Calculated properties

Within rev-vdW-DF2, NO adsorbed on Ru(0001) precovered with 1.3 PhEt per nm² (1.59 nm² cell, PhEt: ethylbenzene) (remark: this method missed its lab check on clean surfaces) is found to have a surface binding energy of the adsorbate, Eb (negative if bound) of -2.95 eV.
Within r2SCAN, a Zn atom (bonded to 4 O; 3.28 Å from the defect) at interstitial H (charge -1; as H on metal; nearest metals Ga at 1.6 Å, Ga at 2.3 Å, Zn at 2.6 Å, Zn at 3.1 Å and Zn at 3.3 Å) in In-Ga-Zn oxide (amorphous, 1:3:6 metal atomic ratio) (remark: not checked against measurements; a learned potential made the glass; usually not the lowest form at this charge; without the cell's charged background, about 0.2 eV higher per unit of positive charge; with the core hole its sign may differ) is found to have an initial-state chemical shift of the Zn 1s binding energy from its mean in the defect-free film of -0.37 eV and an initial-state zinc 1s core-electron binding energy minus that of the same atom without the defect of -0.37 eV.
the reaction HCHO* → HCO* + H* on Ir(211) was studied in harmonic transition-state theory on rev-vdW-DF2 (remark: this method missed its lab check on barriers), where its log₁₀ of the forward rate constant kf (s⁻¹) at 200 °C equals 12.1, its log₁₀ of the forward rate constant kf (s⁻¹) at 300 °C equals 12.3, its log₁₀ of the forward rate constant kf (s⁻¹) at 400 °C equals 12.4, its log10 of the site-normalized backward rate constant in s⁻¹ at unit coverages, 300 °C equals 5.4 and its log₁₀ of the surface reaction probability per collision from the gas phase at 300 °C equals 0.0.
an isolated pair of neutral Mg and In atoms (lowest electronic state found, head-on collision, by centre-of-mass energy) was studied in scalar-relativistic r²SCAN (remark: not checked against measurements), where its internuclear separation at closest approach for E = 1000 eV equals 0.520 Å and its internuclear separation at closest approach for E = 3000 eV equals 0.3497 Å.
A Si atom (bonded to 1 F at 1.61 Å and 3 Si at 2.33 to 2.43 Å; bonded to the added F; 0.8 Å into the Si from the interface) at a Si dangling bond (backed by three Si) with added F (charge 0; at the interface) in a stack of SiO2 layer on the (001) surface of silicon was studied in PBEsol ΔSCF on HSE06 geometries (remark: atoms' shifts narrowly missed their lab check; one small model of the interface; the frozen core made Si's shifts 12% too large in test molecules), where its Si 2p core-level shift (CLS) referenced to the same atom in the defect-free cell equals 0.92 eV, its Si 2p chemical shift due to initial-state effects, relative to the same atom in the defect-free system equals 0.80 eV and its ΔEB^final(Si 2p), screening term only, vs. the same atom without the defect equals 0.12 eV.
an isolated pair of neutral Li and Kr atoms (lowest electronic state found, relative to the separate atoms) was studied in scalar-relativistic CCSD(T) (remark: not checked against measurements), where its E_int at R = 2.4 Å equals 0.265 eV, its E_int at R = 2.6 Å equals 0.179 eV, its E_int at R = 2.8 Å equals 0.131 eV, its E_int at R = 3 Å equals 0.099 eV and its E_int at R = 3.25 Å equals 0.067 eV.
Ga-doped layered hexagonal Al0.67Sc0.33N (16.7% of cation sites, layers held flat) (epitaxially strained to the (0001) plane of the wurtzite phase at +2% biaxial strain, single Al24Sc16Ga8N48 SQS) was studied in PBEsol (remark: the same calculation in HSE06 missed its lab check), where its calculated bandgap (counting any defect levels) equals 1.51 eV.
The reaction [C5H4N]* + Ru(dmbd)(CO)3 → [C5H4N]Ru(dmbd)(CO)2* + CO (Ru(dmbd)(CO)3 = tricarbonyl(2,3-dimethylbutadiene)ruthenium) at a full inhibitor layer of pyridine (bound by pyridine → C5H4N* + ½ H2; 4.7 per nm²), less one molecule per cell, on bare Cu(111) (1.48 nm² cell, gas at 10 Pa) was studied in transition-state theory on rev-vdW-DF2//r²SCAN+rVV10 (remark: not checked against measurements; from a constrained structure, not a true saddle; with estimated vibrations), where its log10[k(250 °C)/s⁻¹] for the adsorbed precursor state reacting equals -26.9.